ordered CdS0.5Te0.5 in Pmn21, no. 31 was studied in HSE06, where its calculated minimum direct band gap equals 1.276 eV.

Within HSE06, ordered In0.25Ga0.5Al0.25Sb in P-42m, no. 111 ((001) biaxial strain, ε = +1%) is found to have a perpendicular strain ε⊥ along the (001) normal of -0.908 %.

copper silver nickel oxide (CuAg2Ni3O6) in C2/m, no. 12 was studied in PBEsol, where its formation energy from the elements equals -0.51 eV/atom.

barium copper silver oxide (Ba3Cu2AgO6) in C2/m, no. 12 was studied in PBEsol, where its formation energy from the elements equals -1.62 eV/atom.